First-principles data

## antipolar Pbca-Hf0.5Zr0.5O2 with 6.25% of the host cations replaced by lanthanum and 1.56% of the oxygen sites left vacant to compensate, in-plane lattice fixed to the polar phase's (001) plane at -1% biaxial strain, most stable orientation of this phase, one Hf15Zr15La2O63 special quasirandom structure
r²SCAN+rVV10 results
effective coordination number (ECN) of La: 6.5
average length of bonds to La: 2.385 Å
effective coordination number (ECN) of Hf: 6.8
average length of bonds to Hf: 2.129 Å
effective coordination number (ECN) of Zr: 6.6
average length of bonds to Zr: 2.141 Å